Calculated properties

Calculations on Ni2GeS4 (Fd-3m) (+1.5% biaxial strain in the (001) plane) with r²SCAN yield an electronic density of states near the Fermi level (within about 0.4 eV) of 0.699 states/eV per atom, a total energy per atom referenced to zero strain of 1.467 meV atom⁻¹ and an average in-plane stress (tensile positive) of 0.895 GPa. Calculations on AlPdLu (Pnma) (ε_[001] = +1.5%, uniaxial) with r2SCAN+SOC yield an electronic density of states near the Fermi level (within about 0.4 eV) of 0.430 states/eV per atom.